DFT results

| Crystal | Symmetry | Case | Theory | Result |
|---|---|---|---|---|
| ordered In0.75Ga0.25Se | #65 | +1.5% uniaxial strain along [001] | DFT (r2SCAN) | lattice parameter a 8.180 angstrom; b-axis length 11.56 angstrom; unit cell dimension c 4.148 angstrom; ρ 6.183 g/cm^3; avg. NN distance r_NN 2.870 angstrom; distance from gallium to the closest atom in its first coordination shell 2.944 angstrom |
| ordered AlAs0.5Sb0.5 | #156 | +1.5% uniaxial strain along [1-100] | PET-OMat-S (machine-learned potential) | total energy per atom referenced to zero strain 1.662 meV per atom; tension-positive uniaxial stress 1.292 GPa |
| In2SeS | P3m1 | at 4.5 GPa | PBE+D3(BJ) | relative volume change -10.36 % |
| spinel cobalt rhodite | - | - | mBJ | net spin moment 0.00 Bohr magnetons per atom |